Simulation summary

| Compound | Symmetry | Method | Result |
|---|---|---|---|
| UCdCsTe3 | Cmcm | r²SCAN+rVV10 | closest Cd–Te contact distance 2.80 Å; closest U–Te contact distance 3.20 Å; closest Cs–Te contact distance 3.81 Å |
| Cu3Ba2O4Cl2 | I4/mmm | r²SCAN+U | closest Cu–O contact distance 1.93 Å; closest Ba–O contact distance 2.76 Å; closest Ba–Cl contact distance 3.17 Å |
| Rh5MgScP2 | P4/mmm | r2SCAN | first-neighbor distance r(P–P) 2.23 Å; closest Rh–P contact distance 2.26 Å; closest Mg–Rh contact distance 2.78 Å; first-neighbor distance r(Rh–Rh) 2.78 Å; closest Sc–Rh contact distance 2.95 Å |
| Sn3GaPd4Ca2 | P-4m2 | r2SCAN | closest Pd–Ga contact distance 2.62 Å; closest Pd–Sn contact distance 2.62 Å; closest Ca–Pd contact distance 3.38 Å |
| Mg5Sc | C2/m | r2SCAN | first-neighbor distance r(Mg–Mg) 3.05 Å; closest Sc–Mg contact distance 3.11 Å |
| SnGaAg2Sr | Imm2 | r2SCAN | closest Ag–Ga contact distance 2.56 Å; closest Ga–Sn contact distance 2.75 Å; closest Sr–Ag contact distance 3.43 Å |
| apatite-type V3Ba5O12Cl | - | r2SCAN | closest V–O contact distance 1.70 Å; closest Ba–O contact distance 2.60 Å; closest Ba–Cl contact distance 3.30 Å |
| CsMn2V2O7Cl | Pma2 | r²SCAN+U | closest V–O contact distance 1.68 Å; closest Mn–O contact distance 2.05 Å; closest Mn–Cl contact distance 2.56 Å; closest Cs–O contact distance 3.18 Å |
| AuLi3Na2O4 | C2/m | r2SCAN | closest Li–O contact distance 1.97 Å; closest Au–O contact distance 2.01 Å; closest Na–O contact distance 2.26 Å |
| perovskite VTmO3 | - | r²SCAN+U | closest V–O contact distance 1.98 Å; closest Tm–O contact distance 2.20 Å |
| HfPdSr2O6 | P21/c | r2SCAN | closest Pd–O contact distance 1.99 Å; closest Hf–O contact distance 2.05 Å; closest Sr–O contact distance 2.55 Å |
| NiAcH4 | P21/m | r2SCAN | closest Ni–H contact distance 1.62 Å; closest Ac–H contact distance 2.54 Å |
| PdLa2N | Cmcm | r2SCAN | closest La–N contact distance 2.43 Å; first-neighbor distance r(Pd–Pd) 2.77 Å |
| In6MnCl8 | R-3 | r²SCAN+U+rVV10 | closest Mn–Cl contact distance 2.52 Å; closest In–Cl contact distance 2.82 Å |
| Y5Bi3S | P63/mcm | r²SCAN+rVV10 | closest Y–S contact distance 2.80 Å; closest Y–Bi contact distance 3.16 Å |
| SnPtNb2 | P4/mmm | r2SCAN | first-neighbor distance r(Nb–Nb) 2.82 Å; closest Pt–Sn contact distance 2.82 Å |